With HSE06+D3(BJ), we obtain for In_V in 1T-VS2 (substituted fraction x = 1/9) a near-Fermi-level density of states (DOS, window half-width ≈ 0.4 eV) of 0.176 states/eV per atom, a near-E_F spin polarization of 64.68 %, a total magnetic moment per cell of 7.122 μ_B and a largest on-site spin moment of 1.502 μ_B. With PBEsol, we obtain for Ag_Pt in LaPtPdIn (space group P-6m2) (substituted fraction x = 1/8) a near-Fermi-level density of states (DOS, window half-width ≈ 0.4 eV) of 0.505 states/eV per atom. Calculations on neutral Va_Hf (site 3 of 3) in Hf3TaS7Se (space group P3m1) (36 atoms per supercell) with LDA yield a near-Fermi-level density of states (DOS, window half-width ≈ 0.4 eV) of 0.313 states/eV per atom. Calculations on a neutral W vacancy (site 1 of 2) in W4Mo3 (space group C2/m) (28-atom cell) with PBEsol yield a near-Fermi-level density of states (DOS, window half-width ≈ 0.4 eV) of 0.579 states/eV per atom. With PBEsol, we obtain for Mn_W (site 3 of 3) in W7Mo (space group P-4m2) (3.57% Mn doping) a near-Fermi-level density of states (DOS, window half-width ≈ 0.4 eV) of 0.502 states/eV per atom and a near-E_F spin polarization of 4.44 %. With r²SCAN, we obtain for Hg_In in face-centered tetragonal In (substituted fraction x = 1/32) a near-Fermi-level density of states (DOS, window half-width ≈ 0.4 eV) of 0.404 states/eV per atom. With HSEsol, we obtain for neutral Va_Sr in SrIrNiZn (space group R3m) (32 atoms per supercell) a near-Fermi-level density of states (DOS, window half-width ≈ 0.4 eV) of 0.357 states/eV per atom. Calculations on a neutral La vacancy (next to 8 Si and 4 Zn) in LaZnSi (space group I-4m2) (30-atom cell) with PBEsol yield a near-Fermi-level density of states (DOS, window half-width ≈ 0.4 eV) of 0.561 states/eV per atom. With vdW-DF3-opt2, we obtain for Co substituting for Cu in MoCuAl4 (space group P4/mmm) (1 in 4) a near-Fermi-level density of states (DOS, window half-width ≈ 0.4 eV) of 0.549 states/eV per atom. Calculations on neutral Va_Ir (4-fold site) in Cr2Ir3B5 (space group Imm2) (50 atoms per supercell) with LDA yield a near-Fermi-level density of states (DOS, window half-width ≈ 0.4 eV) of 0.528 states/eV per atom. Calculations on a neutral Ne interstitial in ZrWO4 (space group I41/amd) (24-atom cell) with r²SCAN-L yield a near-Fermi-level density of states (DOS, window half-width ≈ 0.4 eV) of 0.630 states/eV per atom. With HSE06, we obtain for Sr2Pb2SiGe (space group Pmn21) a near-Fermi-level density of states (DOS, window half-width ≈ 0.4 eV) of 0.390 states/eV per atom. Calculations on neutral C_Ge in Cr3GeC (space group Cmcm) (30 atoms per supercell) with r²SCAN+rVV10 (remark: doubtful) yield a near-Fermi-level density of states (DOS, window half-width ≈ 0.4 eV) of 0.676 states/eV per atom, a near-E_F spin polarization of 21.12 %, a total magnetic moment per cell of 21.69 μ_B and a largest on-site spin moment of 2.184 μ_B. With rVV10, we obtain for Ga_Ta (site 3 of 3) in 4H(a)-TaSe2 (substituted fraction x = 1/12) a near-Fermi-level density of states (DOS, window half-width ≈ 0.4 eV) of 0.614 states/eV per atom. Calculations on Ti_Fe in Fe2B (space group I4/mcm) (substituted fraction x = 1/16) with r²SCAN (remark: doubtful) yield a near-Fermi-level density of states (DOS, window half-width ≈ 0.4 eV) of 0.494 states/eV per atom, a near-E_F spin polarization of -36.38 %, a total magnetic moment per cell of 32.43 μ_B and a largest on-site spin moment of 2.574 μ_B. With optB86b-vdW, we obtain for a neutral N vacancy (site 3 of 5) in TaWMo3N5 (space group P3m1) (40-atom cell) a near-Fermi-level density of states (DOS, window half-width ≈ 0.4 eV) of 0.484 states/eV per atom. With MVS, we obtain for CrWN2 (space group Cm) a near-Fermi-level density of states (DOS, window half-width ≈ 0.4 eV) of 0.364 states/eV per atom and a largest on-site spin moment of 3.089 μ_B. Calculations on Au substituting for Sn in A15 V3Sn (space group Pm-3n) (1 in 8) with PBEsol yield a near-Fermi-level density of states (DOS, window half-width ≈ 0.4 eV) of 1.310 states/eV per atom. With PBEsol, we obtain for Bi_S in famatinite Cu3SbS4 (substituted fraction x = 1/16) a near-Fermi-level density of states (DOS, window half-width ≈ 0.4 eV) of 0.376 states/eV per atom. With r²SCAN, we obtain for neutral Va_Zn (site 1 of 2) in Sc2Zn3Si (space group Fmmm) (36 atoms per supercell) a near-Fermi-level density of states (DOS, window half-width ≈ 0.4 eV) of 0.503 states/eV per atom. Calculations on neutral Va_Cr (site 1 of 2) in Cr2MoVO6 (space group R3) (40 atoms per supercell) with r²SCAN yield a near-Fermi-level density of states (DOS, window half-width ≈ 0.4 eV) of 0.250 states/eV per atom, a near-E_F spin polarization of -99.79 %, a total magnetic moment per cell of 4 μ_B and a largest on-site spin moment of 2.673 μ_B. With r²SCAN, we obtain for a neutral Y-on-Al antisite in Y2Ga3Al3 (space group R-3m) (32-atom cell) a near-Fermi-level density of states (DOS, window half-width ≈ 0.4 eV) of 0.353 states/eV per atom. Calculations on Pt_Fe in B2 FeAl (25% Pt doping) with r²SCAN (remark: doubtful: the cells may be in different spin or electronic states, so their differences needn't come from the stated change) yield a near-Fermi-level density of states (DOS, window half-width ≈ 0.4 eV) of 0.662 states/eV per atom, a near-E_F spin polarization of -50.72 %, a total magnetic moment per cell of 6.019 μ_B and a largest on-site spin moment of 2.252 μ_B. Calculations on a neutral In-on-Cu antisite in CaCu4In (space group F-43m) (24-atom cell) with r²SCAN+SOC yield a near-Fermi-level density of states (DOS, window half-width ≈ 0.4 eV) of 0.304 states/eV per atom.